First-principles data

1. amorphous In2O3 (a-In2O3), O atom (of a hydroxyl; neighbours In at 2.19 Å (which has 5 O), In at 2.31 Å (6 O), In at 2.47 Å (5 O); H at 0.974 Å; 0.97 Å from the defect) at interstitial H (charge +1; as a hydroxyl; nearest metals In at 2.6 Å, In at 2.7 Å, In at 3.1 Å, In at 3.3 Å and In at 3.4 Å), 1 eV smearing, energy calibration from the experimental ZnO peak position: r2SCAN with a full core hole (remark: not checked against measurements; a learned potential made the glass; includes a lasting rearrangement of the glass) peak cross-section of the O K-edge absorption (1st of 2 peaks) 1.05 Mb, peak cross-section of the O K-edge absorption (2nd of 2 peaks) 1.11 Mb
2. SiBrI2 adsorbed on Si-terminated ZrSi2(021) (axes c < a < b): RPBE//rev-vdW-DF2 (remark: the same calculation in rev-vdW-DF2 missed its lab check; some starts fell apart, so it may be short-lived) formation energy (against HBr(g), SiH4(g), HI(g) and H2(g)) -2.07 eV
3. RuCp2 adsorbed on α-cristobalite SiO2(101) with 4.9 Cl per nm², coverage 0.61 per nm², intact: r2SCAN+rVV10 net Bader charge on the adsorbate 0.01 e, vacuum level shift on adsorption -0.07 eV
4. 4H-carborundum, S_C-N_C associate, 4H polytype, charge 0, spin 1/2, on the hexagonal site of C and the quasi-cubic site of C, about Cs symmetry, nucleus: Si with 4 C at 1.88 to 1.90 Å, 2.75 Å from the atom with the most spin, mean of 2 alike: PBEsol on HSE06 geometries (remark: probably depends on the cell's size; the isotropic part lacks core polarization) isotropic ²⁹Si hyperfine coupling a -10.3 MHz, axial ²⁹Si hyperfine coupling b (A∥ = a + 2b) -1.82 MHz
5. Mn-doped Σ13 (431)[-111] symmetric tilt grain boundary of bcc Mo, dopant on Mo site, 3.95 dopant atoms/nm²: LDA + Landauer transport (remark: the same calculation in r2SCAN missed its lab check on pure metals' clean boundaries; what a magnetic solute adds depends strongly on the functional; the functionals differ on the solute's moment; may not be converged) specific resistance added to the clean boundary's 0.049 fΩ m², specific resistance 0.806 fΩ m², mean electron reflection probability 50.0 %, Landauer conductance per area 0.6201 ×10¹⁵ S/m²
6. reaction Ni(CH2CHCH2)Cp(g) + 16 N2O(g) → Ni(s) + 8 CO2(g) + 5 H2(g) + 16 N2(g): RPBE//rev-vdW-DF2 (remark: this method missed its lab check, putting depositions too far uphill) electronic reaction energy -38.57 eV, reaction free energy with each gas at 1 bar (200 °C) -47.97 eV, reaction free energy with each gas at 1 bar (300 °C) -49.61 eV, reaction free energy with each gas at 1 bar (400 °C) -51.30 eV
7. wurtzite ZnO with Al on 12.5% of the cation sites and compensating vacancies on 6.25% of the cation sites, stress-free, one quasi-random Zn39Al6O48 cell, lowest unconstrained path found for polarization reversal in 48 formula units: DFT-PBEsol (remark: not checked against measurements) switching barrier 29.0 meV per formula unit
8. gaseous BO, name: boron monoxide: binary-encounter-Bethe (BEB) theory on G0W0 levels//ωB97X-D3(BJ) (remark: not checked against measurements) electron energy at the peak of the ionization cross section 86 eV
9. volume diffusion of boron in rhodium: rev-vdW-DF2 (remark: the same calculation in r2SCAN missed its lab check) migration barrier of the interstitial B 2.10 eV
10. boron substituted for silicon at the coincidence interface between silicon-terminated CoSi2(111) and titanium (0001), interfacial solute density of one atom per 0.86 nm², 7:12 surface cells in coincidence at 10.9°, titanium layer strained by -2.2% and -2.2%: RPBE (remark: not checked against measurements; an idealized interface, with no sites tried inside the Ti; the partner has distorted; may depend strongly on the coverage; the interface was relaxed in a higher electronic state) segregation energy from a substitutional site in bulk CoSi2 (negative if bound) (most stable site) -1.37 eV
11. an extra H atom in amorphous Ta75Si25, mean over cells, no tunneling: PBEsol + harmonic transition-state theory on rescaled r2SCAN geometries and vibrations (remark: the same calculation in r2SCAN missed its lab check on diffusion barriers; for H in metallic glasses such barriers are mostly above the measured ones; a learned potential made the glass; may be off by several orders of magnitude) log10 of the diffusivity in m²/s (25 °C) -16.9, log10 of the diffusivity in m²/s (100 °C) -14.8, log10 of the diffusivity in m²/s (400 °C) -11.1
12. cubic boron nitride, H_i-Mg_B associate, energetically preferred configuration in each charge state: DFT-r2SCAN (remark: not checked against measurements) lowest principal value of the elastic dipole (positive if it expands the crystal) (charge 0) 26.2 eV, middle principal value of the elastic dipole (positive if it expands the crystal) (charge 0) 32.2 eV, highest principal value of the elastic dipole (positive if it expands the crystal) (charge 0) 32.2 eV
13. (100) surface of Si0.5Ge0.5 in the 2×1 reconstruction with one H at each end of every dimer, etch step (*Si)GeH3 + *Ge-H → *Si + *Ge + GeH4(g) (GeH4 leaving, with a neighbour's H; once the site has reacted with 2 H2), Ge site with initial Ge-H bond lengths of 1.53, 1.53 and 1.54 Å and Ge-Si of 2.40 Å, cleavage of the 2.40 Å bond, 1.22 nm² surface cell: HSE06-D3(BJ)//r2SCAN+rVV10 (remark: r2SCAN+rVV10 missed its lab check on barriers; one random arrangement of the alloy) activation barrier 1.79 eV
14. the gas-phase ion-pair formation e⁻ + Al(MeCp)Me2 → Al(MeCp)Me⁺ + CH3⁻ + e⁻: CCSD(T)//ωB97X-D3(BJ) (remark: not checked against measurements) thermochemical threshold energy at 0 K 8.21 eV
15. reaction of Ir(CH3O)F5 with CH3OH to form Ir(CH3O)2F4 and HF in the gas phase: ωB97M-V//ωB97X-D3(BJ) (remark: this method missed its lab check on transition metals' reaction enthalpies; strong spin-orbit coupling is left out) reaction enthalpy at 298 K -54.6 kJ/mol, Gibbs energy of reaction at 100 °C and 1 bar -44.0 kJ/mol, Gibbs energy of reaction at 200 °C and 1 bar -41.3 kJ/mol, Gibbs energy of reaction at 300 °C and 1 bar -38.8 kJ/mol, Gibbs energy of reaction at 400 °C and 1 bar -36.5 kJ/mol
16. gaseous Mo(C2H4)(CO)5, name: pentacarbonyl(ethylene)molybdenum: G0W0@ωB97X-D3(BJ)//ωB97X-D3(BJ) (remark: not checked against measurements) binding energy of occupied level 7 (counted from the highest, with levels of like energy grouped) 15.0 eV, binding energy of occupied level 8 (counted from the highest, with levels of like energy grouped) 15.4 eV, binding energy of occupied level 9 (counted from the highest, with levels of like energy grouped) 15.8 eV, binding energy of occupied level 10 (counted from the highest, with levels of like energy grouped) 16.1 eV, binding energy of occupied level 11 (counted from the highest, with levels of like energy grouped) 16.7 eV, binding energy of occupied level 12 (counted from the highest, with levels of like energy grouped) 18.6 eV